According to GGA-PBEsol, a (110) slab of D03 Fe₃Ga (6.0 Å slab) has a magnetic moment of 1.72 Bohr magnetons per atom.